DFT results

## Pt-Ag compound Pt$_8$Ag (P$\bar{3}$1m), (0001) surface plane, t$_{film}$ = 13.6 Å
r2SCAN+SOC results
work function: 5.67 eV

## Sc2VAlO6 (R3), Zn substituting for Al, 1 in 4
DFT-PBEsol results
density of states within about 0.4 eV of the Fermi level: 0.349 states/eV per atom
spin polarisation near the Fermi level: 99.83 %
net spin moment of the cell: 7 μB
largest spin moment on one atom: 1.510 μB

## MgZr$_3$N$_4$ (magnesium zirconium nitride) (I4/mmm), (100) surface plane, t$_{film}$ = 11.3 Å
DFT-PBEsol results
calculated band gap: 0.00 eV

## Zn$_8$Se$_3$Te$_5$ (P3m1), chlorine incorporated on the tellurium sublattice (site 5 of 5), 1-in-15 replacement
DFT-PBEsol results
calculated gap between filled and empty levels: 0.000 eV

## 1T-NbTe$_2$, zirconium incorporated on the niobium sublattice, 1-in-9 replacement
HSE06+D3(BJ) results
remark: doubtful: it includes the strain energy of another functional's geometry
substitution energy: -1.59 eV

## HfV$_2$MoO$_6$ (hafnium vanadium molybdenum oxide) (R3)
DFT-HSE06 results
remark: doubtful
calculated band gap: 1.05 eV

## Ba$_2$VO$_4$ (barium vanadium oxide) (I4/mmm)
DFT-PBEsol results
formation energy: -2.77 eV/atom

## CaZnAs (calcium zinc arsenide) (C2/m), (100) surface plane, t$_{film}$ = 9.8 Å
HISS results
work function: 3.27 eV

## MoRu$_2$Si (molybdenum ruthenium silicide) (P4/mmm)
DFT-r2SCAN results
lattice constant a: 2.859 Å
lattice constant c: 6.565 Å

## CaRh$_6$As$_4$ (calcium rhodium arsenide) (P$\bar{6}$m2), zinc incorporated on the arsenic sublattice (9-fold site), 1-in-12 replacement
MACE-MPA-0 (machine-learned potential) results
substitution energy: 0.88 eV

## MoGeSi (P4/nmm), (100) surface, 8.5 Å film
HISS results
remark: doubtful: it includes the strain energy of another functional's geometry
surface energy: 2.36 J/m2

## Mo$_2$VReTe$_8$ (molybdenum vanadium rhenium telluride) (Pmm2)
r2SCAN+rVV10 results
density of states within about 0.4 eV of the Fermi level: 0.310 states/eV per atom
spin polarisation near the Fermi level: -2.18 %
largest spin moment on one atom: 1.274 μB

## Hf$_5$TiN$_6$ (hafnium titanium nitride) (R32)
DFT-HSE06 results
density of states within about 0.4 eV of the Fermi level: 0.216 states/eV per atom

## Mg-Nb-Ir compound MgNb$_2$Ir$_3$ (P4/mmm)
DFT-HSE06 results
calculated band gap: 0.00 eV

## Sb$_4$SeTe$_5$ (Imm2), neutral antimony vacancy (site 2 of 4), 30-atom host supercell, chemical potentials taken from the elemental phases
DFT-r2SCAN results
remark: doubtful: the cells may differ in a second way, such as a distortion that only some of them made, so their differences needn't come from the stated change
formation energy: -0.91 eV

## MgBe$_3$Te$_4$ (magnesium beryllium telluride) (P$\bar{4}$3m)
r2SCAN+rVV10 results
electron effective mass: 0.41 m_e

## Sc-Ir-Ga compound ScIrGa (Pnma), (001) surface plane, t$_{film}$ = 15.0 Å
DFT-r2SCAN results
work function: 4.50 eV

## Sc2IrCo (Fm-3m), (110) surface, 8.9 Å film
DFT-PBEsol results
remark: doubtful: the cells may be in different spin or electronic states, so their differences needn't come from the stated change
density of states within about 0.2 eV of the Fermi level: 0.739 states/eV per atom

## AlGeO3 (P-31m), (11-20) surface, 4.8 Å film
DFT-PBEsol results
calculated band gap: 2.11 eV

## Li$_2$Nb$_2$Se$_3$S (P3m1), titanium incorporated on the niobium sublattice (next to 3 S and 3 Se), 1-in-8 replacement
rev-vdW-DF2 results
remark: doubtful: it includes the strain energy of another functional's geometry
substitution energy: -0.43 eV

## (010) GaAl$_4$AsSb$_4$ surface (Imm2), t$_{film}$ = 10.7 Å
DFT-r2SCAN results
electron affinity: 4.11 eV

## NiAuSn$_8$Sb$_{10}$ (nickel gold tin antimonide) (Cmmm)
PBEsol+DMFT results
largest lasting moment of a d shell in the paramagnet: 0.120 μB
largest instantaneous moment of a d shell: 0.986 μB
mass enhancement of the quasiparticles: 1.055

## Ir3Al4 (C2/m)
BEEF-vdW results
volume: 15.2 Å³/atom

## Ti$_2$GaC (titanium gallium carbide) (R$\bar{3}$m), (11$\bar{2}$0) surface plane, t$_{film}$ = 7.6 Å
DFT-HSE06 results
remark: doubtful: it includes the strain energy of another functional's geometry
surface energy: 2.67 J/m2